{"formula": "GePdSr", "sg": "P2_1/c", "xc": "DFT-r2SCAN", "Pd 4d PDOS per atom integrated over occupied states": 9.4, "barycentre of the filled part of the Pd 4d band referenced to the Fermi energy [eV]": -3.48, "Ge 4s PDOS per atom integrated over occupied states": 1.6, "barycentre of the filled part of the Ge 4s band referenced to the Fermi energy [eV]": -8.60, "Ge 4p PDOS per atom integrated over occupied states": 3.3, "barycentre of the filled part of the Ge 4p band referenced to the Fermi energy [eV]": -2.51}
{"formula": "Ca2O6SbSc", "sg": "C2/m", "xc": "DFT-r2SCAN", "O 2p PDOS per atom integrated over occupied states": 5.2, "O 2p-band center vs. VBM (occupied states) [eV]": -1.78}